Calculated properties

formula, system, theory, remark, shortest nonbonded distance from adsorbate C to surface Ru [Å]
"hexafluorobutadiene adsorbed on Ru(0001), with a full layer of H in fcc hollows", molecularly adsorbed at 0.99 per nm², r2SCAN+rVV10, "at best metastable, as a reacted form is lower in r2SCAN+rVV10", 3.62